First-principles data

La6Rh4Ag [Cmcm] | DFT (r2SCAN) | average Bader charge of La 1.26 e | average Bader charge of Rh -1.56 e | average Bader charge of Ag -1.30 e
C₁₁H₁₂Cl₂ [P1̄, #2] | r2SCAN+rVV10 | average Bader charge of C 0.00 e | average Bader charge of H 0.04 e | average Bader charge of Cl -0.23 e